Q: What does DFT (r2SCAN) give for CaLaNi (I4mm)?
A: The ρ0λ along c is 18.59 10⁻¹⁶ Ω m².

Q: What does DFT (r2SCAN) give for Ba3Zn2 (P-3m1)?
A: The ρ0λ along c is 18.55 10⁻¹⁶ Ω m².

Task: estimate the DFT (r2SCAN) result for CaSc₂Te₃ (P3̄m1) (using the CaY₂Te₃ cell parameters).
Answer: ρ0λ along c 247.7 10⁻¹⁶ Ω m²

Task: estimate the DFT (r2SCAN) result for SrGaN (P4/nmm).
Answer: ρ0λ along c 60.75 10⁻¹⁶ Ω m²

Task: estimate the DFT (r2SCAN) result for Ru2Cu (R32) (on the lattice of Ru2Pt).
Answer: ρ0λ along c 10.19 10⁻¹⁶ Ω m²

Task: estimate the DFT (PBEsol) result for WPtGe (P4/nmm).
Answer: ρ0λ along c 31.43 10⁻¹⁶ Ω m², ν_VRH 0.344, aggregate compressional wave velocity VP 3.913 km s⁻¹, transverse wave speed cT in a polycrystalline solid 1.910 km s⁻¹ and Debye temperature from elastic constants 254.0 K

Task: estimate the DFT (PBEsol) result for SrAlZn₂Si₂ (P3̄m1) (remark: doubtful).
Answer: ρ0λ along c 28.04 10⁻¹⁶ Ω m²

Task: estimate the DFT (r2SCAN) result for BaAuZn2Si (I4mm).
Answer: ρ0λ along c 15.96 10⁻¹⁶ Ω m²

Task: estimate the DFT (r2SCAN) result for CaAuAl (P4/nmm).
Answer: ρ0λ along c 41.82 10⁻¹⁶ Ω m²

Task: estimate the DFT (r2SCAN) result for CaPd₂P₂ (P4/mmm).
Answer: ρ0λ along c 13.34 10⁻¹⁶ Ω m²

Task: estimate the DFT (r2SCAN) result for Ni₂In₃ (P3̄m1).
Answer: ρ0λ along c 19.78 10⁻¹⁶ Ω m²

Task: estimate the DFT (PBEsol) result for AlHfZn₄ (P6/mmm).
Answer: ρ0λ along c 10.62 10⁻¹⁶ Ω m²

Q: What does DFT (PBEsol) give for RuNiAgAl₂ (I4mm) (ε_biax = +1.5% in the (001) plane)?
A: The ρ0λ along c is 15.71 10⁻¹⁶ Ω m², the E_strain is 4.467 meV/atom and the half-trace of the in-plane stress tensor (compression negative) is 3.495 GPa.

Q: What does DFT (r2SCAN) give for Al₂Cu₃Ge (R3̄m)?
A: The ρ0λ along c is 9.922 10⁻¹⁶ Ω m².

Task: estimate the DFT (PBEsol) result for BaMg₂AgGa (I4mm) (using the BaMg₂InGa cell parameters).
Answer: ρ0λ along c 17.06 10⁻¹⁶ Ω m²

Q: What does DFT (r2SCAN) give for AgIr2Sn2 (P-3m1)?
A: The ρ0λ along c is 21.12 10⁻¹⁶ Ω m².